Calculated properties

trigonal NaNb(BO3)2 (P-31c) by r2SCAN => magnetic moment 0.0 Bohr magnetons per atom
hexagonal ruthenium rhodium boride (RuRh6B3) (P63mc) by r2SCAN => magnetic moment 0.0 Bohr magnetons per atom
monoclinic NaMoSi2O6 (C2/c) by HSE06 => magnetic moment 0.0 Bohr magnetons per atom
tetragonal Tl2HgSiTe4 (I-42m) by r2SCAN+rVV10 => magnetic moment 0.0 Bohr magnetons per atom
orthorhombic potassium hafnium selenide (KHf2Se6) (Immm) by r2SCAN+rVV10 => magnetic moment 0.0 Bohr magnetons per atom
Ba3HfNb2O9 (P-3m1) by r2SCAN (remark: the magnetic order is undecided) => magnetic moment 0.0 Bohr magnetons per atom
cubic lithium gadolinium palladium germanide (LiGdPdGe) (F-43m) by PBE => magnetic moment 0.0 Bohr magnetons per atom
tetragonal NaYbW2O8 (I-4) by r2SCAN (remark: the magnetic order is undecided) => magnetic moment 0.1 Bohr magnetons per atom
monoclinic BiThOF5 (P21/m) by r2SCAN => magnetic moment 0.0 Bohr magnetons per atom
triclinic rubidium telluride (Rb2Te) (P-1) by r2SCAN+rVV10 => magnetic moment 0.0 Bohr magnetons per atom
tetragonal BaCuSF (P4/nmm) by HSE06 => magnetic moment 0.0 Bohr magnetons per atom
monoclinic nickel manganese oxide (Ni2Mn3O8) (C2/m) by r2SCAN => magnetic moment 0.4 Bohr magnetons per atom
tetragonal cesium silver iron fluoride (Cs2AgFeF6) (P4/mmm) by r2SCAN+U => magnetic moment 0.0 Bohr magnetons per atom
spinel CdAl2S4 by PBE => magnetic moment 0.0 Bohr magnetons per atom
tetragonal magnesium beryllium nitride (Mg2BeN2) (I4/mmm) by r2SCAN+rVV10 => magnetic moment 0.0 Bohr magnetons per atom
Ba2Ni3F12 (R-3) by r2SCAN+U (remark: the magnetic order is undecided) => magnetic moment 0.2 Bohr magnetons per atom
orthorhombic europium palladium arsenide (Eu3Pd4As4) (Pmmm) by r2SCAN (remark: the magnetic order is undecided) => magnetic moment 0.0 Bohr magnetons per atom
ThRhIn (Pnma) by r2SCAN => magnetic moment 0.0 Bohr magnetons per atom
rhombohedral MgZn(CN2)2 (R-3m) by HSE06 => magnetic moment 0.0 Bohr magnetons per atom
hexagonal Li-Ba-Bi compound LiBaBi (P-62m) by r2SCAN+rVV10 => magnetic moment 0.0 Bohr magnetons per atom
rhombohedral NiCN2 (R-3m) by r2SCAN+rVV10 => magnetic moment 0.0 Bohr magnetons per atom
Ba2MnOF5 (Cmmm) by r2SCAN+U (remark: the magnetic order is undecided) => magnetic moment 0.4 Bohr magnetons per atom
monoclinic Gd2Si2O7 (C2/m) by PBE => magnetic moment 0.0 Bohr magnetons per atom
rhombohedral barium calcium zirconium oxide (BaCaZr2O6) (R32) by r2SCAN => magnetic moment 0.0 Bohr magnetons per atom